DFT results

vertical magnesium iodide/germanium diiodide heterostructure of monolayers / r2SCAN+rVV10 with HSE06 band edges (remark: this method failed a lab check: barrier for holes) / barrier height for holes going from GeI2 to MgI2: 0.503 eV